When V2Zn2C in R-3m is calculated with DFT-r2SCAN, the near-Fermi-level density of states (DOS, window half-width ≈ 0.2 eV) is 0.552 states/eV per atom, the isotropically averaged Drude plasma energy is 2.834 eV, the bare in-plane plasma frequency ωp,ab is 2.818 eV, the unscreened plasma frequency along c is 2.866 eV, the orientationally averaged ρλ figure of merit is 17.15 10⁻¹⁶ Ω m² and the basal-plane ρλ is 17.18 10⁻¹⁶ Ω m².

When Mo2Si3C5 in R3m, rhombohedral (-1% uniaxial strain along [0001]) is calculated with DFT-PBEsol, the near-Fermi-level density of states (DOS, window half-width ≈ 0.2 eV) is 0.338 states/eV per atom, the strain energy is 1.456 meV per atom and the applied uniaxial stress (σ > 0 for tension) is -4.197 GPa.